[transition-state theory on r2SCAN+rVV10] amorphous SiO2 with 4.1 Si-CH3 per nm², etch step (*O)3Si(CH3) + HCl(g) → (*O)3SiCl + CH4(g) (HCl replacing CH3), at the Si that starts bonded to O at 1.61, O at 1.64, O at 1.66 and C at 1.84 Å, whose 1.84 Å bond breaks, 1.45 nm² cell (remark: this method missed its lab check on barriers; may include the release of crowding strain; one patch of a glass that a learned potential made; one site of one small amorphous model): log10 of the reaction rate per free site in s⁻¹ from the gas phase at 1 Torr and 25 °C = -27.8, log10 of the reaction rate per free site in s⁻¹ from the gas phase at 1 Torr and 250 °C = -14.8, log10 of the reaction rate per free site in s⁻¹ from the gas phase at 1 Torr and 600 °C = -7.7, log₁₀ of the surface reaction rate constant k (s⁻¹) from the adsorbed state at 25 °C = -24.2, log₁₀ of the surface reaction rate constant k (s⁻¹) from the adsorbed state at 250 °C = -8.8, log₁₀ of the surface reaction rate constant k (s⁻¹) from the adsorbed state at 600 °C = -0.6
[r2SCAN+rVV10] B3-type Al0.75Sc0.25N with Ga at 25% cation-site occupancy, stress-free, one quasi-random Al24Sc12Ga12N48 cell (remark: the same calculation in HSE06 missed its lab check): computed energy gap (counting any defect levels) = 3.42 eV
[r2SCAN+rVV10] Cu(100), with half a layer of Cl in fourfold hollows (c(2×2)), H2 adsorbed, 1.01 nm² cell: minimum H(molecule)–Cl(surface) distance = 3.23 Å, net molecular charge in the adsorbed state (Bader partitioning) = 0.00 e
[rev-vdW-DF2//r2SCAN+rVV10] bare buckled-dimer Si(100), p(2×2) cell, following HF adsorption to 6.8 × 10¹⁴ molecules cm⁻², removal of one surface atom as SiF2(g), 1.18 nm² cell (remark: not checked against measurements; a rebuilt layer, which a real surface needn't reach; an upper bound): energy of removal at the most favourable site found, using surface ligands where any are needed = 1.97 eV
[ωB97M-V/SMD//B3LYP-D4 with no outer waters] the aqueous equilibrium [WO2(OH)2(H2O)2] + C6H6O2 ⇌ [WO(C6H4O2)(OH)2(H2O)] + 2 H2O, ligand, in any protonation state: catecholate (remark: not checked against measurements, and ωB97M-V/SMD's mean absolute error on binding constants is 8.1 log units): logarithm of the equilibrium constant (log_10 K) at 25 °C = 3.3, standard Gibbs energy of reaction (ΔrG°) at 25 °C = -18.9 kJ mol⁻¹
[r2SCAN+rVV10] pristine Si0.5Ge0.5(100) with tilted dimers in a p(2×2) arrangement, reaction SiH2Cl2 → SiH2Cl* + Cl*, 1.22 nm² cell (remark: one random arrangement of the alloy): Si–Ge separation at the saddle point for the bond that forms = 2.97 Å, Cl–Si separation at the saddle point for the bond that forms = 2.43 Å, dTS(Si–Cl) of the bond cleaved in the reaction = 2.21 Å, lower bound on the magnitude of the imaginary vibrational frequency at the transition state = 96 1/cm, zero-point correction to the TS energy referenced to the separated reactants = 0.01 eV
[r2SCAN+rVV10] polar orthorhombic (Pca2_1) HfO2, Si on 6.25% of cation sites, uncompensated O vacancies on 1.56% of O sites, stress-free, one quasi-random Hf30Si2O63 cell, uniform polarization reversal through the tetragonal structure (remark: the tetragonal structure is distorted): volume per cation site at the transition state = 33.10 Å3, computed energy gap (at the transition state) = 1.93 eV
[DFT-r2SCAN] amorphous oxide of In and Zn in the atomic ratio 1:3, O atom (bonded to 1 In and 3 Zn; 3.33 Å from the defect) at an O vacancy holding one H (charge -1; as H on metal; the missing O was bonded to 1 In and 3 Zn; nearest metals Zn at 1.5 Å, Zn at 2.0 Å, Zn at 2.1 Å, In at 2.1 Å and In at 3.5 Å) (remark: not checked against measurements; a learned potential made the glass; it may ionize in a larger cell; metals trap two of the electrons, and in HSE06 such forms are almost never as stable as charge +1; without the cell's charged background, about 0.2 eV higher per unit of positive charge; with the core hole its sign may differ): O 1s XPS binding energy shift (initial-state approximation) referenced to the mean of all O sites in the defect-free film = 0.14 eV, O 1s BE shift (initial state only, same atom, defective minus pristine) = 0.23 eV